Simulation summary

| Crystal | Space group | Case | Method | Remark | Result |
|---|---|---|---|---|---|
| rhombohedral MnZnC₂O₆ | R3̄ | - | r²SCAN | doubtful | conduction-band effective mass 1.11 m0 |
| Co2SiO4 | Fd-3m | -1.5% biaxial strain in the (001) plane | LDA | doubtful: the average over energy may be far from the value at the Fermi level itself, and can even change the other way | N(E) within ~0.4 eV of E_F 0.565 states/eV per atom |
| trigonal ordered WSe₀.₂₅Te₁.₇₅ | P3m1 | -3% uniaxial strain along [1-100], other dimensions held | revTPSS | doubtful | m_h* (harmonic average over directions) 0.623 m0 |
| rhombohedral Fe₃Co₃Si₂ | R3m | +1% biaxial strain in the (0001) plane | MACE-MPA-0 (machine-learned potential) | - | E_strained − E_unstrained 3.215 meV/atom; mean in-plane stress σ_∥ (positive = tensile) 4.570 GPa |
| cubic Cd₂SnSiO₆ | Fm3̄m | - | PBEsol | - | heat of formation -1.5 eV/atom |
| trigonal ordered InSe₀.₇₅S₀.₂₅ | P3m1 | - | PBE+D3(BJ) | - | conduction-band effective mass 0.09 m0 |
| rhombohedral SbScSe₂Te | R3m | - | PET-OMAD-S+D3(BJ) (machine-learned potential) | - | heat of formation -0.8 eV/atom |
| K2Na2OI2 | I4/mmm | +3.6% biaxial strain in the (001) plane, other dimensions held | PBEsol | - | average nearest-neighbour interatomic distance 2.618 Å; minimum first-shell distance around Na 2.219 Å; first-shell Na bond distance (max.) 2.219 Å |